Calculated properties

Formula  Symmetry  Method  Theoretical fundamental gap including spin–orbit effects [eV]
Y$_2$CTe  P6$_3$/mmc  HSE06  0.00